Computed values

## Co3Al4 (C2/m)
PBEsol results
theoretical density: 4.902 g/cc
mean nearest-neighbour (NN) spacing: 2.376 angstrom
a-axis lattice constant: 11.08 angstrom
b-axis lattice constant: 3.868 angstrom
unit-cell parameter c: 4.780 angstrom
β (conventional cell): 109.6 deg